tetragonal GaZn3Pt4Ca2 (P-4m2), neutral Pt vacancy (site 1 of 3), 30-atom host supercell by AM05 => N(E) within ~0.4 eV of EF 0.345 states/eV per atom
tetragonal AlZr4As (P4/mcc) by DFT-r2SCAN => N(E) within ~0.4 eV of EF 0.612 states/eV per atom
tetragonal SnPd5P (P4/mmm), Sb substituting for Sn, substitution level 1/4 by DFT-PBEsol => N(E) within ~0.4 eV of EF 0.429 states/eV per atom
IrInO4 (P21/c), neutral Li interstitial, 24-atom cell by DFT-HSE06 => N(E) within ~0.4 eV of EF 0.216 states/eV per atom
Hf4Co7Ge6 (Im-3m) by WC => N(E) within ~0.4 eV of EF 0.517 states/eV per atom
rhombohedral Pd3CoSe6 (R-3) by DFT-r2SCAN => N(E) within ~0.4 eV of EF 0.486 states/eV per atom
rhombohedral Cu3Pt5 (R-3m) by DFT-HSE06 => N(E) within ~0.4 eV of EF 0.453 states/eV per atom
triclinic Pd4MgAs2 (P1), neutral As-on-Mg antisite (12-fold site), 28-atom host supercell by DFT-r2SCAN => N(E) within ~0.4 eV of EF 0.391 states/eV per atom
orthorhombic Mo4C3Si (Pmm2), B substituting for C (site 2 of 3), 16.7% B-doped by AM05 => N(E) within ~0.4 eV of EF 0.440 states/eV per atom
trigonal Zn3PdY3Si2 (P31m) by DFT-HSE06 => N(E) within ~0.4 eV of EF 0.324 states/eV per atom
tetragonal InZr3 (I4/mmm), neutral Zr vacancy (site 1 of 2), 36-atom host supercell by BEEF-vdW => N(E) within ~0.4 eV of EF 1.024 states/eV per atom
Mo2CoNi3Si6 (Pm) by SCAN+rVV10 => N(E) within ~0.4 eV of EF 0.483 states/eV per atom
AlNb2C MAX phase, Ca substituting for Nb, 25% Ca-doped by OFR2 => N(E) within ~0.4 eV of EF 0.536 states/eV per atom
trigonal Bi2ZrHf3As2 (P3m1), Si substituting for As (next to 6 Hf), substitution level 1/8 by DFT-HSE06 => N(E) within ~0.4 eV of EF 0.283 states/eV per atom
FeCo3Ga2 (P-3m1) by DFT-r2SCAN => N(E) within ~0.4 eV of EF 0.437 states/eV per atom, electron spin polarization in an energy window around EF -2.63 %, max. atomic spin moment ms 2.918 Bohr magnetons
hexagonal InPd6Sb (P-6m2), Pb substituting for In, substitution level 1/6 by DFT-HSE06 => N(E) within ~0.4 eV of EF 0.301 states/eV per atom
orthorhombic GaPt3Sr4 (Pmm2), neutral Ga-on-Pt antisite (next to 2 Ga), 32-atom host supercell by DFT-r2SCAN => N(E) within ~0.4 eV of EF 0.418 states/eV per atom
CuZnCr4S8 (F222), neutral Cu-on-S antisite (next to 3 Cr and 1 Cu), 28-atom cell by DFT-r2SCAN => N(E) within ~0.4 eV of EF 0.244 states/eV per atom, electron spin polarization in an energy window around EF 74.56 %, total magnetization of the cell 23 Bohr magnetons, max. atomic spin moment ms 2.888 Bohr magnetons
rhombohedral Ga2Ir2Ta2Zr (R-3m) by DFT-PBEsol => N(E) within ~0.4 eV of EF 0.405 states/eV per atom
tetragonal InAu12Mg3 (P4/mmm), Ga substituting for Au (site 4 of 5), substitution level 1/24 by r2SCAN+D3(BJ)-ATM => N(E) within ~0.4 eV of EF 0.312 states/eV per atom
hexagonal IrTiGe (P6_3/mmc) by r2SCAN+rVV10 => N(E) within ~0.4 eV of EF 0.571 states/eV per atom
monoclinic MoTaSiC3 (Cm) by BEEF-vdW => N(E) within ~0.4 eV of EF 0.499 states/eV per atom
β-Ta2N, Cr substituting for Ta, substitution level 1/18 by DFT-HSE06 => N(E) within ~0.4 eV of EF 0.279 states/eV per atom, electron spin polarization in an energy window around EF 13.42 %, total magnetization of the cell 2.238 Bohr magnetons, max. atomic spin moment ms 2.641 Bohr magnetons
InBi (P4/nmm) by DFT-r2SCAN (remark: doubtful: it relaxed to a cell whose proportions differ from the given one's by over 8%) => N(E) within ~0.4 eV of EF 0.317 states/eV per atom